Simulation summary

CaPtSi (space group No. 198); HSE06 hybrid DFT (remark: doubtful: it includes the strain energy of another functional's geometry); ΔEf: -1.0 eV per atom